Calculated properties

| Formula | Method | Remark | Rate per path of hopping in the easiest direction (25 °C) [s⁻¹] |
|---|---|---|---|
| single copper adatom on ruthenium (0001) subjected to 3% in-plane biaxial compression | transition-state theory on RPBE with r2SCAN+rVV10's prefactor | not checked against measurements | 6.5e+10 |